With LDA, we obtain for tetragonal In1 K1 Se2 (space group I-42d, #122) (remark: doubtful: it relaxed to a cell whose proportions differ from the given one's by over 8%) a directional harmonic mean hole mass ⟨1/mh*⟩⁻¹ of 0.458 m_0.
Calculations on monoclinic Br2 Hf1 I4 In2 (space group C2/m, #12) (biaxially strained by -1.5% in the (100) plane) with PBEsol yield a directional harmonic mean hole mass ⟨1/mh*⟩⁻¹ of 0.558 m_0, an E_strained − E_unstrained of 1.680 meV atom⁻¹ and an average in-plane stress (tensile positive) of -0.507 GPa.
Calculations on rhombohedral Ba1 Se1 Sr1 Te1 (space group R3m, #160) with TASK yield a directional harmonic mean hole mass ⟨1/mh*⟩⁻¹ of 0.554 m_0.
Calculations on orthorhombic Ge2 N2 O1 (space group Cmc21, #36) (shear strain of +1.12% between the [100] and [010] directions) with PBEsol yield a directional harmonic mean hole mass ⟨1/mh*⟩⁻¹ of 1.468 m_0, an E_strained − E_unstrained of 0.229 meV atom⁻¹ and a τ_shear of 0.455 GPa.
Calculations on orthorhombic Au2 Cs2 Hf1 Se4 (space group C222, #21) (at the lattice parameters of Cs2Ag2HfSe4) with r2SCAN yield a directional harmonic mean hole mass ⟨1/mh*⟩⁻¹ of 0.636 m_0, a polycrystalline shear modulus in the Voigt-Reuss-Hill approximation of 13.32 GPa, a Young's modulus (Voigt–Reuss–Hill average) of 33.38 GPa, a Poisson's ratio from the Hill-averaged bulk and shear moduli of 0.253 and a longitudinal acoustic velocity (polycrystalline average) of 2.469 km/s.
Calculations on C5H8S3 (space group C2/c) with r2SCAN+D3(BJ) (remark: doubtful) yield a directional harmonic mean hole mass ⟨1/mh*⟩⁻¹ of 2.715 m_0.
With PBEsol, we obtain for tetragonal Ba2 Bi1 F1 O3 (space group P4/nmm, #129) a directional harmonic mean hole mass ⟨1/mh*⟩⁻¹ of 0.251 m_0.
Calculations on SrNb2O6 (space group P-31m) with vdW-DF2 (remark: doubtful) yield a directional harmonic mean hole mass ⟨1/mh*⟩⁻¹ of 3.382 m_0.
Calculations on triclinic O6 Pd1 Pt1 Se2 (space group P-1, #2) (-3% [001] uniaxial strain) with r2SCAN+rVV10 yield a directional harmonic mean hole mass ⟨1/mh*⟩⁻¹ of 1.932 m_0.
Calculations on triclinic Br2 I2 O1 W1 (space group P-1, #2) (ordering with P-1 symmetry, 71% of pairs unlike) with r2SCAN+rVV10 (remark: doubtful) yield a directional harmonic mean hole mass ⟨1/mh*⟩⁻¹ of 0.710 m_0.
Calculations on monoclinic C4 Cl6 Ge2 O4 Ru1 (space group P21/c, #14) (at p = 2 GPa) with optPBE-vdW (remark: doubtful) yield a directional harmonic mean hole mass ⟨1/mh*⟩⁻¹ of 3.524 m_0.
Calculations on monoclinic Br2 Cl4 Hf1 Tl2 (space group C2/m, #12) with PBEsol yield a directional harmonic mean hole mass ⟨1/mh*⟩⁻¹ of 1.314 m_0.
With PBEsol, we obtain for beta-cristobalite silicon(IV) oxide (space group I-42d, #122) (shear strain of +2.25% between the [100] and [001] directions) (remark: doubtful) a directional harmonic mean hole mass ⟨1/mh*⟩⁻¹ of 3.304 m_0.
With HSE06, we obtain for NiAs-type baria (space group P63/mmc, #194) (remark: doubtful: two programs disagree under PBEsol) a directional harmonic mean hole mass ⟨1/mh*⟩⁻¹ of 0.836 m_0.
Calculations on C20H10Br8O4 (space group P-1) with LDA yield a directional harmonic mean hole mass ⟨1/mh*⟩⁻¹ of 2.009 m_0.
With HLE17, we obtain for monoclinic Pb2 S1 Sn1 Sr1 Te3 (space group Pm, #6) (+1% [100] uniaxial strain) (remark: doubtful) a directional harmonic mean hole mass ⟨1/mh*⟩⁻¹ of 0.221 m_0.